First-principles data

We ran r²SCAN on CsH5P2O6 in C2/c (remark: has imaginary modes; without LO-TO splitting) and found that its top optical phonon is 2797 cm-1.

When SrBiAuTe3 (strontium bismuth gold telluride) in P2_1/m is calculated with r2SCAN+rVV10 (remark: has imaginary modes; without LO-TO splitting), the top optical phonon is 130 cm-1.

When rubidium uranate (Rb2UO4) in I4/mmm is calculated with r²SCAN (remark: without LO-TO splitting), the top optical phonon is 674 cm-1.

When RbFe2Se3 (rubidium iron selenide) in Cmcm is calculated with r2SCAN+rVV10 (remark: without LO-TO splitting), the top optical phonon is 315 cm-1.

When SrCaFe2As2F2 in P4mm is calculated with r²SCAN (remark: without LO-TO splitting), the top optical phonon is 327 cm-1.

We ran r²SCAN on Ca3GaN3 in Cmcm (remark: without LO-TO splitting) and found that its top optical phonon is 653 cm-1.

When Ca2Sn3O8 (calcium tin oxide) in C2/m is calculated with r²SCAN (remark: without LO-TO splitting), the top optical phonon is 629 cm-1.

When BaIrTeO6 in P312 is calculated with r²SCAN (remark: without LO-TO splitting), the top optical phonon is 672 cm-1.